Calculated properties

DFT-r2SCAN run on Pd₃Se₂(0001) slab in R32, no. 155, 7.8 Å thick film finished: vacuum work function = 5.32 eV
DFT-r2SCAN run on Ni2Ag2In5Bi in P3m1, (11-20) surface, 4.5 Å film finished: vacuum work function = 4.06 eV
DFT-PBEsol run on NiPdCo₂(112̄0) slab in P6̄m2, no. 187, 5.1 Å thick film finished: vacuum work function = 4.62 eV
r²SCAN+SOC run on TaWS2Se2, Br substituting for Se (next to 1 Ta and 2 W) in a sheet, 1 in 12 (remark: doubtful) finished: vacuum work function = 5.77 eV
r²SCAN+D3(BJ) run on Sn₂TaS₄Se₂ in Cm, no. 8, 2D form, 2L (remark: doubtful) finished: vacuum work function = 5.46 eV
DFT-HSE06 run on V2Mo5 in C2/m, (001) surface, 13.6 Å film finished: vacuum work function = 3.70 eV
r²SCAN+SOC run on Zr2Zn3 in Fdd2, (100) surface, 6.9 Å film finished: vacuum work function = 3.71 eV
DFT (LDA) run on CuCo₂Ti₃, (110)-oriented slab, around 8 Å in thickness (remark: doubtful) finished: vacuum work function = 3.70 eV
DFT-PBEsol run on ZnY₆Se₅(010) slab in C2/m, no. 12, 6.1 Å thick film finished: vacuum work function = 3.01 eV
DFT-PBEsol run on Ti₂CSb(112̄0) slab in R3̄m, no. 166, 8.0 Å thick film finished: vacuum work function = 3.98 eV
TM run on BaCu2Al in Pmmn, (010) surface, 6.9 Å film finished: vacuum work function = 3.48 eV
DFT-r2SCAN run on Al₃CuY₃Ge₂(101̄0) slab in P6̄2m, no. 189, 12.0 Å thick film finished: vacuum work function = 3.03 eV
DFT (LDA) run on ZrTe3, neutral Zr vacancy in a sheet, 32-atom cell finished: vacuum work function = 5.19 eV
SG4 run on AgCa₂N(001) slab in Cmcm, no. 63, 9.8 Å thick film finished: vacuum work function = 2.66 eV
DFT (LDA) run on Ga₂Ni₂ScLa(112̄0) slab in P3̄m1, no. 164, 8.5 Å thick film finished: vacuum work function = 3.86 eV
rev-vdW-DF2 run on GaPdSrBa(112̄0) slab in R3m, no. 160, 8.9 Å thick film finished: vacuum work function = 3.02 eV